Relaxed structures from a DFT study of Cu on Ge's site at the 90° Shockley partial in Ge (Fd-3m)

They can include metastable forms and reference structures, such as a clean host or a free molecule. Learned potentials proposed many of the starting structures, and made any amorphous part.

The defect in the dipole's cell (CuGe575), relaxed in r2SCAN:
576
Lattice="19.6666 -19.7399 -0.006 21.9507 19.7399 -0.0039 0 0 16.0607" pbc="T T T"
Ge 17.152 -13.588 0.024
Ge 24.1 -13.557 0.036
Ge 19.469 -12.758 0.023
Ge 26.369 -12.685 0.032
Ge 12.449 -10.295 0.02
Ge 7.801 -6.945 0.046
Ge 10.132 -6.042 0.042
Ge 36.994 0.355 -0.002
Ge 36.862 2.843 0.028
Ge 32.061 3.519 0.042
Ge 34.389 6.936 0.025
Ge 27.416 9.456 -0.002
Ge 29.755 10.291 0.027
Ge 15.829 12.703 0.038
Ge 22.714 12.744 0.027
Ge 18.098 13.562 0.028
Ge 25.026 13.565 0.037
Ge 21.929 -16.857 0.079
Ge 17.237 -16.059 0.051
Ge 10.122 -3.518 0.065
Ge 5.276 -2.869 0.1
Ge 33.151 -2.871 0.115
Ge 39.457 -0.43 0.061
Ge 9.038 3.032 0.114
Ge 4.534 3.728 0.091
Ge 32.055 6.043 0.053
Ge 17.997 16.014 0.071
Ge 24.92 16.028 0.073
Ge 20.26 16.866 0.061
Ge 2.577 0.421 0.17
Ge 4.934 -0.409 0.251
Ge 9.489 0.654 0.54
Ge 32.465 -0.492 0.581
Ge 11.864 0.67 1.492
Ge 30.227 -0.684 1.661
Ge 16.45 -0.414 1.773
Ge 18.811 0.411 1.843
Ge 29.774 -10.22 1.949
Ge 27.507 -6.206 1.941
Ge 27.554 -3.776 1.919
Ge 20.769 -3.703 1.918
Ge 13.731 -3.63 1.898
Ge 29.849 -3.068 1.918
Ge 16.133 -2.865 1.898
Ge 23.099 -2.862 1.918
Ge 23.359 -0.405 1.878
Ge 25.695 0.431 1.855
Ge 19.101 2.865 1.902
Ge 26.059 2.878 1.931
Ge 12.306 3.052 1.866
Ge 21.434 3.704 1.916
Ge 28.457 3.656 1.94
Ge 14.619 3.758 1.884
Ge 14.677 6.199 1.929
Ge 10.119 7.106 1.945
Ge 13.655 -13.599 2.038
Ge 20.642 -13.575 2.036
Ge 15.979 -12.756 2.029
Ge 22.938 -12.744 2.035
Ge 15.962 -10.28 1.999
Ge 22.903 -10.287 1.996
Ge 18.291 -9.461 1.991
Ge 11.286 -9.427 2.031
Ge 25.194 -9.447 1.99
Ge 32.085 -7.086 1.955
Ge 18.329 -6.993 1.955
Ge 25.211 -7.005 1.958
Ge 11.304 -6.916 2.036
Ge 20.658 -6.167 1.951
Ge 34.346 -6.215 2.034
Ge 13.662 -6.117 1.954
Ge 28.535 6.135 1.982
Ge 21.547 6.167 1.952
Ge 30.895 6.93 2.045
Ge 16.979 6.998 1.95
Ge 23.877 6.994 1.963
Ge 16.999 9.446 1.99
Ge 30.914 9.436 2.041
Ge 23.912 9.46 1.996
Ge 12.432 10.241 1.958
Ge 19.293 10.281 1.994
Ge 26.241 10.28 2.009
Ge 19.252 12.738 2.028
Ge 26.217 12.753 2.039
Ge 21.543 13.573 2.034
Ge 18.444 -16.862 2.061
Ge 20.744 -16.034 2.072
Ge 6.591 -6.145 2.058
Ge 34.267 -3.773 2.084
Ge 6.511 -3.67 2.092
Ge 36.502 -2.883 2.076
Ge 8.83 -2.767 2.11
Ge 1.407 -0.422 2.134
Ge 40.634 0.405 2.077
Ge 33.345 2.788 2.106
Ge 5.686 2.898 2.107
Ge 35.671 3.664 2.053
Ge 7.908 3.828 2.109
Ge 7.848 6.26 2.05
Ge 21.43 16.035 2.067
Ge 23.724 16.858 2.08
Ge 36.064 -0.436 2.167
Ge 6.056 0.446 2.275
Ge 8.434 -0.324 2.475
Ge 33.69 0.344 2.483
Ge 12.931 -0.31 3.576
Ge 29.225 0.321 3.695
Ge 26.846 -0.417 3.819
Ge 15.331 0.426 3.757
Ge 30.938 -3.918 3.935
Ge 17.28 -3.7 3.915
Ge 24.211 -3.69 3.932
Ge 19.639 -2.876 3.922
Ge 26.525 -2.868 3.917
Ge 12.561 -2.761 3.897
Ge 19.916 -0.419 3.87
Ge 22.26 0.427 3.89
Ge 29.632 2.775 3.932
Ge 15.669 2.874 3.886
Ge 22.561 2.882 3.929
Ge 17.989 3.694 3.912
Ge 24.918 3.711 3.94
Ge 11.256 3.937 3.899
Ge 11.261 6.339 3.941
Ge 13.577 7.04 3.942
Ge 17.173 -13.563 4.042
Ge 24.097 -13.56 4.048
Ge 19.486 -12.742 4.039
Ge 26.366 -12.69 4.046
Ge 12.45 -10.287 4.037
Ge 19.455 -10.278 4.004
Ge 26.335 -10.256 4.002
Ge 14.789 -9.453 4.004
Ge 21.766 -9.45 3.999
Ge 28.626 -9.442 3.961
Ge 14.822 -6.967 3.967
Ge 21.8 -6.988 3.965
Ge 28.628 -7.024 3.951
Ge 30.944 -6.318 3.954
Ge 17.175 -6.168 3.958
Ge 24.109 -6.15 3.961
Ge 18.094 6.155 3.953
Ge 25.028 6.177 3.974
Ge 34.401 6.947 4.044
Ge 20.406 6.989 3.962
Ge 27.379 6.982 3.989
Ge 13.578 9.46 3.966
Ge 20.439 9.451 3.995
Ge 27.414 9.464 4.018
Ge 15.867 10.278 3.997
Ge 22.749 10.281 4.005
Ge 29.752 10.298 4.046
Ge 15.829 12.719 4.04
Ge 22.715 12.746 4.034
Ge 18.103 13.571 4.037
Ge 25.027 13.567 4.047
Ge 21.924 -16.857 4.084
Ge 17.274 -16.027 4.07
Ge 7.8 -6.94 4.064
Ge 10.133 -6.041 4.057
Ge 10.123 -3.518 4.079
Ge 33.158 -3 4.128
Ge 5.279 -2.867 4.108
Ge 39.596 -0.414 4.136
Ge 2.565 0.419 4.143
Ge 37.231 0.416 4.138
Ge 36.913 2.881 4.07
Ge 9.038 3.032 4.129
Ge 32.078 3.532 4.088
Ge 4.531 3.726 4.1
Ge 32.064 6.053 4.063
Ge 17.997 16.027 4.075
Ge 24.924 16.031 4.08
Ge 20.27 16.865 4.084
Ge 4.927 -0.407 4.241
Ge 32.709 -0.627 4.599
Ge 9.489 0.655 4.554
Ge 11.862 0.67 5.507
Ge 30.348 -0.646 5.597
Ge 16.447 -0.413 5.796
Ge 20.776 -3.698 5.936
Ge 27.591 -3.741 5.929
Ge 13.729 -3.629 5.915
Ge 29.903 -3.031 5.924
Ge 16.132 -2.864 5.916
Ge 23.107 -2.858 5.936
Ge 23.402 -0.403 5.886
Ge 18.807 0.413 5.872
Ge 25.761 0.423 5.852
Ge 19.098 2.867 5.922
Ge 26.077 2.875 5.94
Ge 12.305 3.052 5.883
Ge 28.48 3.645 5.948
Ge 21.431 3.704 5.938
Ge 14.617 3.759 5.902
Ge 14.677 6.201 5.948
Ge 15.992 -12.746 6.047
Ge 15.968 -10.272 6.016
Ge 22.916 -10.273 6.012
Ge 29.775 -10.22 5.966
Ge 18.297 -9.455 6.008
Ge 11.288 -9.422 6.049
Ge 25.207 -9.431 6.006
Ge 32.088 -7.082 5.971
Ge 18.333 -6.988 5.972
Ge 25.23 -6.985 5.973
Ge 20.663 -6.162 5.969
Ge 27.531 -6.18 5.956
Ge 13.662 -6.115 5.971
Ge 28.544 6.129 5.991
Ge 21.545 6.167 5.97
Ge 16.979 7.001 5.962
Ge 23.874 6.996 5.983
Ge 10.118 7.105 5.96
Ge 17.001 9.448 5.998
Ge 23.91 9.463 6.013
Ge 12.433 10.244 5.973
Ge 19.296 10.281 6.004
Ge 26.238 10.283 6.027
Ge 19.261 12.737 6.033
Ge 21.555 13.567 6.046
Ge 18.479 -16.844 6.082
Ge 20.771 -16.017 6.088
Ge 13.665 -13.584 6.06
Ge 20.66 -13.559 6.052
Ge 22.954 -12.73 6.051
Ge 11.303 -6.912 6.053
Ge 34.362 -6.236 6.056
Ge 6.588 -6.138 6.073
Ge 34.298 -3.802 6.116
Ge 6.508 -3.664 6.107
Ge 36.529 -2.886 6.09
Ge 8.828 -2.765 6.123
Ge 40.777 0.434 6.106
Ge 33.383 2.775 6.128
Ge 5.68 2.898 6.12
Ge 35.7 3.681 6.078
Ge 7.904 3.827 6.123
Ge 7.846 6.259 6.066
Ge 30.904 6.928 6.06
Ge 30.918 9.436 6.055
Ge 26.215 12.757 6.055
Ge 21.45 16.025 6.076
Ge 23.74 16.856 6.094
Ge 1.493 -0.417 6.156
Ge 36.171 -0.429 6.203
Ge 6.04 0.444 6.281
Ge 8.424 -0.323 6.484
Ge 33.793 0.335 6.526
Ge 12.924 -0.31 7.593
Ge 29.327 0.331 7.696
Ge 26.919 -0.409 7.826
Ge 15.32 0.426 7.773
Ge 17.284 -3.696 7.932
Ge 24.233 -3.679 7.945
Ge 19.645 -2.872 7.939
Ge 26.554 -2.853 7.933
Ge 12.557 -2.761 7.913
Ge 19.942 -0.417 7.885
Ge 22.303 0.424 7.905
Ge 29.664 2.786 7.947
Ge 15.666 2.873 7.902
Ge 22.573 2.881 7.944
Ge 17.984 3.699 7.929
Ge 11.254 3.938 7.915
Ge 19.466 -10.267 8.02
Ge 26.342 -10.247 8.018
Ge 14.794 -9.447 8.021
Ge 21.777 -9.441 8.015
Ge 28.632 -9.432 7.976
Ge 14.825 -6.962 7.983
Ge 21.812 -6.979 7.981
Ge 28.639 -7.012 7.967
Ge 30.955 -6.303 7.97
Ge 17.178 -6.163 7.974
Ge 24.123 -6.139 7.977
Ge 30.964 -3.9 7.954
Ge 24.933 3.703 7.954
Ge 18.09 6.16 7.969
Ge 25.033 6.172 7.987
Ge 11.259 6.341 7.957
Ge 13.574 7.047 7.96
Ge 20.404 6.989 7.977
Ge 27.385 6.971 8.003
Ge 20.439 9.449 8.008
Ge 13.577 9.47 7.987
Ge 27.415 9.458 8.032
Ge 15.874 10.266 8.013
Ge 22.749 10.281 8.023
Ge 18.121 13.558 8.046
Ge 21.933 -16.852 8.108
Ge 17.301 -16.009 8.088
Ge 24.103 -13.553 8.066
Ge 17.19 -13.549 8.059
Ge 19.501 -12.73 8.055
Ge 26.371 -12.683 8.062
Ge 12.456 -10.28 8.055
Ge 7.797 -6.938 8.077
Ge 10.13 -6.038 8.072
Ge 10.118 -3.515 8.095
Ge 5.281 -2.865 8.128
Ge 39.709 -0.411 8.117
Ge 37.398 0.444 8.097
Ge 36.949 2.892 8.086
Ge 9.034 3.034 8.144
Ge 32.109 3.535 8.105
Ge 4.537 3.732 8.12
Ge 32.08 6.057 8.078
Ge 34.413 6.956 8.065
Ge 29.751 10.299 8.058
Ge 15.849 12.7 8.056
Ge 22.718 12.744 8.053
Ge 25.029 13.568 8.066
Ge 18.029 16.01 8.079
Ge 24.926 16.03 8.1
Ge 20.297 16.859 8.088
Ge 33.196 -3.018 8.157
Ge 2.597 0.426 8.182
Ge 4.945 -0.405 8.271
Ge 32.786 -0.643 8.645
Ge 9.476 0.654 8.57
Ge 11.853 0.669 9.523
Ge 30.428 -0.619 9.639
Ge 16.445 -0.413 9.804
Ge 20.787 -3.693 9.95
Ge 27.617 -3.725 9.948
Ge 13.728 -3.629 9.93
Ge 29.93 -2.995 9.94
Ge 16.13 -2.863 9.93
Ge 23.453 -0.402 9.907
Ge 18.805 0.414 9.874
Ge 25.84 0.415 9.884
Ge 19.1 2.868 9.933
Ge 12.301 3.05 9.897
Ge 21.434 3.707 9.949
Ge 14.614 3.757 9.916
Ge 15.975 -10.264 10.032
Ge 22.921 -10.268 10.029
Ge 29.78 -10.208 9.983
Ge 18.303 -9.449 10.023
Ge 25.213 -9.422 10.022
Ge 32.095 -7.05 9.996
Ge 18.339 -6.983 9.987
Ge 25.242 -6.975 9.99
Ge 20.67 -6.157 9.983
Ge 27.544 -6.164 9.972
Ge 13.661 -6.115 9.986
Ge 23.124 -2.852 9.951
Ge 26.096 2.871 9.956
Ge 28.497 3.63 9.972
Ge 28.551 6.119 10.006
Ge 14.675 6.198 9.961
Ge 21.546 6.17 9.984
Ge 16.977 7.001 9.982
Ge 23.876 6.995 9.996
Ge 10.121 7.114 9.977
Ge 17 9.448 10.022
Ge 23.911 9.462 10.028
Ge 12.434 10.267 9.994
Ge 19.298 10.271 10.018
Ge 26.24 10.281 10.042
Ge 19.265 12.722 10.047
Ge 18.478 -16.848 10.108
Ge 20.769 -16.017 10.11
Ge 13.684 -13.576 10.077
Ge 20.661 -13.558 10.071
Ge 16.003 -12.736 10.063
Ge 22.955 -12.726 10.068
Ge 11.287 -9.42 10.063
Ge 11.302 -6.911 10.068
Ge 34.385 -6.247 10.068
Ge 6.588 -6.141 10.091
Ge 34.338 -3.82 10.139
Ge 6.507 -3.666 10.126
Ge 36.564 -2.892 10.076
Ge 8.826 -2.765 10.142
Ge 36.371 -0.413 10.102
Ge 40.78 0.429 10.144
Ge 33.415 2.797 10.146
Ge 5.684 2.901 10.14
Ge 35.724 3.691 10.097
Ge 7.907 3.832 10.141
Ge 7.85 6.265 10.083
Ge 30.903 6.933 10.069
Ge 30.917 9.439 10.064
Ge 26.215 12.755 10.072
Ge 21.555 13.565 10.064
Ge 21.45 16.023 10.097
Ge 23.74 16.856 10.114
Ge 1.496 -0.416 10.185
Ge 6.044 0.447 10.313
Ge 34.076 0.39 10.402
Ge 8.424 -0.323 10.508
Ge 12.925 -0.31 11.606
Ge 29.483 0.304 11.813
Ge 15.324 0.426 11.785
Ge 17.283 -3.698 11.944
Ge 19.643 -2.873 11.948
Ge 12.558 -2.761 11.928
Ge 19.932 -0.417 11.885
Ge 27.009 -0.417 11.874
Ge 22.286 0.425 11.895
Ge 15.667 2.873 11.915
Ge 17.986 3.697 11.941
Ge 11.254 3.937 11.93
Ge 19.461 -10.274 12.036
Ge 26.355 -10.229 12.034
Ge 14.791 -9.45 12.035
Ge 21.773 -9.444 12.031
Ge 28.649 -9.4 11.991
Ge 14.824 -6.965 11.998
Ge 21.812 -6.981 11.996
Ge 28.67 -6.968 11.985
Ge 17.177 -6.165 11.987
Ge 30.985 -6.208 11.991
Ge 24.125 -6.139 11.993
Ge 31.014 -3.771 11.995
Ge 24.242 -3.678 11.961
Ge 26.568 -2.851 11.954
Ge 29.694 2.78 11.97
Ge 22.572 2.881 11.952
Ge 24.934 3.703 11.962
Ge 18.092 6.158 11.984
Ge 25.034 6.171 11.999
Ge 11.26 6.34 11.972
Ge 13.575 7.043 11.972
Ge 20.404 6.992 11.994
Ge 27.389 6.969 12.015
Ge 13.578 9.465 11.996
Ge 20.437 9.453 12.029
Ge 27.416 9.455 12.045
Ge 15.87 10.272 12.037
Ge 22.749 10.281 12.039
Ge 21.933 -16.852 12.128
Ge 17.278 -16.027 12.11
Ge 17.178 -13.563 12.077
Ge 24.107 -13.547 12.083
Ge 19.491 -12.739 12.074
Ge 26.377 -12.67 12.078
Ge 12.454 -10.282 12.067
Ge 7.799 -6.943 12.093
Ge 10.131 -6.04 12.088
Ge 10.119 -3.517 12.111
Ge 5.277 -2.866 12.147
Ge 36.927 2.855 12.12
Ge 32.113 3.541 12.14
Ge 4.538 3.735 12.138
Ge 32.078 6.057 12.073
Ge 34.404 6.955 12.071
Ge 29.753 10.294 12.074
Ge 15.838 12.708 12.09
Ge 22.715 12.744 12.072
Ge 18.12 13.539 12.055
Ge 25.026 13.567 12.083
Ge 18.022 15.979 12.081
Ge 24.921 16.03 12.121
Ge 20.286 16.848 12.109
Ge 33.281 -2.913 12.151
Ge 39.693 -0.425 12.155
Ge 2.577 0.423 12.219
Ge 37.372 0.399 12.152
Ge 9.036 3.033 12.161
Ge 4.933 -0.406 12.297
Ge 33.657 -0.503 12.646
Ge 9.483 0.654 12.588
Ge 11.859 0.669 13.538
Ge 16.448 -0.414 13.817
Ge 13.73 -3.629 13.944
Ge 16.132 -2.864 13.943
Ge 30.425 -0.582 13.922
Ge 35.985 -0.575 13.919
Ge 23.407 -0.407 13.893
Ge 18.809 0.413 13.885
Ge 25.771 0.415 13.853
Ge 19.101 2.867 13.946
Ge 12.304 3.051 13.912
Ge 14.617 3.757 13.93
Ge 15.953 -10.296 14.046
Ge 22.917 -10.273 14.043
Ge 29.774 -10.216 13.994
Ge 18.284 -9.469 14.037
Ge 25.21 -9.425 14.037
Ge 32.081 -7.071 13.997
Ge 18.327 -6.998 14
Ge 25.239 -6.978 14.005
Ge 20.658 -6.168 13.995
Ge 27.54 -6.16 13.991
Ge 13.661 -6.116 14
Ge 20.775 -3.703 13.959
Ge 27.616 -3.721 13.973
Ge 29.925 -2.972 14.008
Ge 23.109 -2.86 13.958
Ge 26.085 2.867 13.963
Ge 28.49 3.626 13.979
Ge 21.434 3.705 13.96
Ge 28.551 6.115 14.018
Ge 14.677 6.198 13.975
Ge 21.547 6.169 13.998
Ge 16.979 6.998 13.997
Ge 23.877 6.994 14.009
Ge 10.117 7.109 13.989
Ge 17 9.445 14.038
Ge 23.911 9.462 14.043
Ge 12.427 10.252 13.998
Ge 19.294 10.281 14.041
Ge 18.467 -16.858 14.122
Ge 20.76 -16.024 14.126
Ge 13.626 -13.643 14.08
Ge 20.655 -13.565 14.086
Ge 15.957 -12.78 14.074
Ge 22.95 -12.731 14.083
Ge 11.287 -9.425 14.078
Ge 11.303 -6.914 14.083
Ge 34.349 -6.235 14.101
Ge 6.589 -6.143 14.106
Ge 6.508 -3.668 14.142
Ge 36.555 -2.957 14.087
Ge 35.6 3.597 14.094
Ge 7.847 6.261 14.097
Ge 30.909 6.919 14.083
Ge 30.918 9.428 14.08
Ge 26.24 10.28 14.055
Ge 19.254 12.738 14.076
Ge 26.215 12.754 14.086
Ge 21.549 13.564 14.084
Ge 21.437 16.022 14.119
Ge 23.728 16.854 14.134
Ge 34.291 -3.802 14.177
Ge 8.827 -2.766 14.158
Ge 1.46 -0.421 14.223
Ge 40.722 0.416 14.191
Ge 33.287 2.597 14.152
Ge 5.684 2.898 14.156
Ge 7.907 3.829 14.156
Ge 6.045 0.445 14.329
Ge 8.427 -0.323 14.524
Cu 32.521 0.366 14.452
Ge 12.93 -0.311 15.62
Ge 29.117 0.322 15.821
Ge 15.328 0.425 15.8
Ge 12.56 -2.761 15.942
Ge 19.93 -0.42 15.9
Ge 26.771 -0.417 15.897
Ge 22.283 0.424 15.91
Ge 15.669 2.873 15.93
Ge 11.256 3.938 15.944
Ge 19.447 -10.291 16.049
Ge 26.339 -10.25 16.048
Ge 14.786 -9.457 16.048
Ge 21.76 -9.458 16.043
Ge 28.631 -9.432 16.006
Ge 14.822 -6.97 16.012
Ge 21.795 -6.995 16.009
Ge 28.638 -7.012 15.999
Ge 30.955 -6.302 16.004
Ge 17.174 -6.169 16.001
Ge 24.105 -6.155 16.005
Ge 30.975 -3.898 16.006
Ge 17.282 -3.7 15.958
Ge 24.208 -3.697 15.974
Ge 19.642 -2.876 15.962
Ge 26.518 -2.87 15.968
Ge 29.614 2.764 16.009
Ge 22.569 2.88 15.966
Ge 17.988 3.695 15.957
Ge 24.928 3.703 15.972
Ge 18.093 6.156 16
Ge 25.034 6.171 16.012
Ge 11.259 6.34 15.985
Ge 13.575 7.043 15.985
Ge 20.405 6.99 16.008
Ge 27.387 6.972 16.026
Ge 13.574 9.464 16.007
Ge 20.437 9.453 16.044
Ge 15.867 10.268 16.049
Ge 22.748 10.281 16.054
